DFT results

HfCl4 adsorbed on bare TaC(100), coverage 0.78 per nm², intact
functional: rev-vdW-DF2
length of the shortest adsorbate-to-surface Hf-C bond: 2.09 Å